Within HSE06 + transition-state theory with a kT/h prefactor, a regular Hf-O bond near the interface of HfSiO4 on Si(001) (1.4 Å into the amorphous HfSiO4 from interface 1, the upper (001) face of Si against HfSiO4, total charge 0, reaction: Hf-O + H2O → Hf-OH + H-O) (remark: one path at one site in one model; the bonds that change differ from those named; not checked against measurements) is found to have a log₁₀ of the forward reaction rate (s⁻¹) including zero-point energy at 125 °C of -7.5, a log₁₀ of the forward reaction rate (s⁻¹) including zero-point energy at 400 °C of 1.1, a log10 of the backward rate constant in s⁻¹, including ZPE correction, at 125 °C of 7.0 and a log10 of the backward rate constant in s⁻¹, including ZPE correction, at 400 °C of 9.7.
an O-vacancy center near the interface of a nitrided SiO₂ gate dielectric on polar-oriented 4H-SiC (2.3 Å into the amorphous SiO2 from interface 1, the Si face, (0001), of 4H-SiC against nitrided SiO2, total charge 0, reaction: among the atoms of Si-Si + HF, a step that breaks Si-Si and F-H and forms Si-H, Si-H and Si-F) was studied in HISS + transition-state theory with a kT/h prefactor (remark: one path at one site in one model; a more direct path may be much lower; not checked against measurements), where its log₁₀ of the forward reaction rate (s⁻¹) including zero-point energy at 125 °C equals -6.4, its log₁₀ of the forward reaction rate (s⁻¹) including zero-point energy at 400 °C equals 1.7, its log10 of the backward rate constant in s⁻¹, including ZPE correction, at 125 °C equals -6.2 and its log10 of the backward rate constant in s⁻¹, including ZPE correction, at 400 °C equals 1.8.
oxygen vacancy near the GeO₂/Ge(001) interface (2.1 Å into the amorphous GeO2 from interface 1, total charge 0, reaction: Ge-Ge + H2O → Ge-OH + H-Ge) was studied in RPBE + transition-state theory with a kT/h prefactor (remark: one path at one site in one model; r2SCAN's zero-point terms may not suit the hybrids; not checked against measurements), where its log₁₀ of the forward reaction rate (s⁻¹) including zero-point energy at 125 °C equals -5.2, its log₁₀ of the forward reaction rate (s⁻¹) including zero-point energy at 400 °C equals 2.4, its log10 of the backward rate constant in s⁻¹, including ZPE correction, at 125 °C equals 3.9 and its log10 of the backward rate constant in s⁻¹, including ZPE correction, at 400 °C equals 7.8.
Within HISS + transition-state theory with a kT/h prefactor, V_O near the SiO₂/relaxed Si₀.₅Ge₀.₅(001) interface (0.1 Å into the Si0.5Ge0.5 from interface 1, total charge 0, reaction: Si-Si + H2 → Si-H + H-Si) (remark: one path at one site in one model; the reactants have a lower arrangement; not checked against measurements) is found to have a log₁₀ of the forward reaction rate (s⁻¹) including zero-point energy at 125 °C of -7.1 and a log₁₀ of the forward reaction rate (s⁻¹) including zero-point energy at 400 °C of 1.3.
V_O near the interface of orthorhombic HfO₂ with its (100) face on amorphous SiO₂ (3.0 Å into the orthorhombic HfO2 from interface 1, total charge +1, reaction: H in the O vacancy → the vacancy + H on a nearby anion) was studied in HSE06 + transition-state theory with a kT/h prefactor (remark: one path at one site in one model; not checked against measurements), where its log₁₀ of the forward reaction rate (s⁻¹) including zero-point energy at 125 °C equals -25.1, its log₁₀ of the forward reaction rate (s⁻¹) including zero-point energy at 400 °C equals -9.3, its log10 of the backward rate constant in s⁻¹, including ZPE correction, at 125 °C equals -1.1 and its log10 of the backward rate constant in s⁻¹, including ZPE correction, at 400 °C equals 4.9.
Within r2SCAN+rVV10 + transition-state theory with a kT/h prefactor, a regular Si-O bond near the interface of Si₄O₅N₂ on Si(001) (1.4 Å into the amorphous Si4O5N2 from interface 1, total charge 0, reaction: among the atoms of Si-O + H2, a step that breaks H-H and forms Si-H and O-H) (remark: one path at one site in one model; a more direct path may be much lower; not checked against measurements) is found to have a log₁₀ of the forward reaction rate (s⁻¹) including zero-point energy at 125 °C of -23.5 and a log₁₀ of the forward reaction rate (s⁻¹) including zero-point energy at 400 °C of -8.4.
Within HISS + transition-state theory with a kT/h prefactor, a Si dangling bond backed by two O and one Si near the SiO₂/Si(001) interface (model 2) (0.9 Å into the amorphous SiO2 from interface 1, total charge 0, reaction: Si-F + H2O → Si-OH + HF) (remark: one path at one site in one model; not checked against measurements) is found to have a log₁₀ of the forward reaction rate (s⁻¹) including zero-point energy at 125 °C of -5.4 and a log₁₀ of the forward reaction rate (s⁻¹) including zero-point energy at 400 °C of 2.3.
Within HSE06 + transition-state theory with a kT/h prefactor, a Ga dangling bond (backed by three N) near the interface of SiO2 on the polar faces of Al0.25Ga0.75N (0.6 Å into the Al0.25Ga0.75N from interface 1, the metal face, (0001), of Al0.25Ga0.75N against SiO2, total charge 0, reaction: among the atoms of Ga-H + HF, a step that breaks Ga-H and O-H and forms Al-F, Ga-O, Ga-O and H-H) (remark: one path at one site in one model; a more direct path may be much lower; may include a change elsewhere in the stack; more than one step, with one saddle converged; not checked against measurements) is found to have a log₁₀ of the forward reaction rate (s⁻¹) including zero-point energy at 125 °C of 3.2, a log₁₀ of the forward reaction rate (s⁻¹) including zero-point energy at 400 °C of 7.4, a log10 of the backward rate constant in s⁻¹, including ZPE correction, at 125 °C of 9.8 and a log10 of the backward rate constant in s⁻¹, including ZPE correction, at 400 °C of 11.3.
Within LC-ωPBE + transition-state theory with a kT/h prefactor, an As dangling bond (backed by two Ga and one As) near the interface of Al2O3 on As-terminated GaAs(001) (1.2 Å into the GaAs from interface 1, the upper As-terminated (001) face of GaAs against Al2O3, total charge 0, reaction: As• + H2O → As-OH + H) (remark: one path at one site in one model; the released atom ends up bonded, not free; not checked against measurements) is found to have a log₁₀ of the forward reaction rate (s⁻¹) including zero-point energy at 125 °C of 3.4, a log₁₀ of the forward reaction rate (s⁻¹) including zero-point energy at 400 °C of 7.5, a log10 of the backward rate constant in s⁻¹, including ZPE correction, at 125 °C of -1.3 and a log10 of the backward rate constant in s⁻¹, including ZPE correction, at 400 °C of 4.7.
a germanium dangling bond with two Si back-bonds and one Ge back-bond near the SiO₂/Si₀.₇₅Ge₀.₂₅(001) interface, Si₀.₇₅Ge₀.₂₅ relaxed (1.4 Å into the Si0.75Ge0.25 from interface 1, total charge 0, reaction: Ge• + H2O → Ge-OH + H) was studied in RPBE + transition-state theory with a kT/h prefactor (remark: one path at one site in one model; the released atom ends up bonded, not free; more than one step, with one saddle converged; not checked against measurements), where its log₁₀ of the forward reaction rate (s⁻¹) including zero-point energy at 125 °C equals -2.1 and its log₁₀ of the forward reaction rate (s⁻¹) including zero-point energy at 400 °C equals 4.3.
Si DB with Si_2O backbonding near the Al₂O₃/Si(001) interface (0.6 Å into the Si from interface 2, the lower (001) face of Si against Al2O3, total charge 0, reaction: Si-H + H2O → Si-OH + H2) was studied in r2SCAN + transition-state theory with a kT/h prefactor (remark: one path at one site in one model; not checked against measurements), where its log₁₀ of the forward reaction rate (s⁻¹) including zero-point energy at 125 °C equals -2.2, its log₁₀ of the forward reaction rate (s⁻¹) including zero-point energy at 400 °C equals 4.2, its log10 of the backward rate constant in s⁻¹, including ZPE correction, at 125 °C equals -5.5 and its log10 of the backward rate constant in s⁻¹, including ZPE correction, at 400 °C equals 2.2.